Calculated properties

## TiNi5Cu2 (I4/mmm, No. 139)
EAM (force field) results
VRH shear modulus G: 66.06 GPa
Young's modulus (Voigt–Reuss–Hill average): 172.3 GPa
elastic stiffness constant C11: 195.2 GPa
elastic stiffness constant C12: 121.3 GPa
elastic stiffness constant C13: 123.0 GPa
elastic stiffness constant C33: 195.6 GPa

## Sr2GeNAs (P2_1/m, No. 11)
PBEsol results
VRH shear modulus G: 25.76 GPa
Young's modulus (Voigt–Reuss–Hill average): 66.27 GPa
Poisson's ratio (Voigt–Reuss–Hill average): 0.286
speed of sound (longitudinal, polycrystalline): 4.207 km/s
S-wave velocity of the polycrystalline material: 2.301 km/s
ΘD (elastic): 268.6 K

## Zr4SiC2P (P-6m2, No. 187)
PET-OMat-S (machine-learned potential) results
VRH shear modulus G: 94.43 GPa
Young's modulus (Voigt–Reuss–Hill average): 235.7 GPa
elastic stiffness constant C11: 255.5 GPa
elastic stiffness constant C12: 93.59 GPa
elastic stiffness constant C13: 106.3 GPa
elastic stiffness constant C33: 280.9 GPa

## ZnCd2Hg4STe6 (Cm, No. 8)
PET-MAD-S 1.6 (machine-learned potential) results
VRH shear modulus G: 14.67 GPa
Young's modulus (Voigt–Reuss–Hill average): 39.39 GPa
max. Γ phonon freq. (computed cell): 232.2 cm-1
E_mix (ref. Cd3Hg4STe6 and Zn3Hg4STe6, both Cm): -1.609 meV atom⁻¹
Poisson's ratio (Voigt–Reuss–Hill average): 0.343
speed of sound (longitudinal, polycrystalline): 2.998 km/s

## Mo2S2SeTe (Pm, No. 6)
MACE-MPA-0+D3(BJ) (machine-learned potential) results
VRH shear modulus G: 30.15 GPa
Young's modulus (Voigt–Reuss–Hill average): 76.75 GPa
Poisson's ratio (Voigt–Reuss–Hill average): 0.273

## LaPt4CuGa2 (R-3m, No. 166)
MACE-MPA-0 (machine-learned potential) results
VRH shear modulus G: 31.46 GPa
Young's modulus (Voigt–Reuss–Hill average): 87.12 GPa
elastic stiffness constant C11: 186.4 GPa
elastic stiffness constant C12: 129.1 GPa
elastic stiffness constant C13: 88.03 GPa
elastic stiffness constant C33: 165.1 GPa

## MnCu4S5 (I-4, No. 82)
MACE-MPA-0 (machine-learned potential) results
VRH shear modulus G: 20.55 GPa
Young's modulus (Voigt–Reuss–Hill average): 56.20 GPa
elastic stiffness constant C11: 92.02 GPa
elastic stiffness constant C12: 56.47 GPa
elastic stiffness constant C13: 63.74 GPa
elastic stiffness constant C33: 84.21 GPa

## Ca2WO5 (C2, No. 5)
SevenNet-0 (machine-learned potential) results
remark: doubtful: it relaxed to a cell whose proportions differ from the given one's by over 8%
VRH shear modulus G: 28.22 GPa
Young's modulus (Voigt–Reuss–Hill average): 76.40 GPa
Poisson's ratio (Voigt–Reuss–Hill average): 0.354
speed of sound (longitudinal, polycrystalline): 5.210 km/s
S-wave velocity of the polycrystalline material: 2.479 km/s
ΘD (elastic): 332.6 K